formula & symmetry & system & method & remark & result \\
\hline
zinc blende ZnS & - & Au substitutional on Zn, net spin 1 μB at charge 0 and 0 μB at charge -1 & HISS & such values missed their lab check & spectral width of the emission at T = 0 K (e⁻ capture, initial q = 0) 0.20 eV; emission bandwidth at 0 K for hole capture by a center of charge -1 0.18 eV \\
rutile GeO2 & P42/mnm & Pd on Ge's site, net spin 0 μB at charge 0 and 1 μB at charge -1 & DFT-HSE06 & such values missed their lab check & emission bandwidth at 0 K for hole capture by a center of charge -1 0.64 eV \\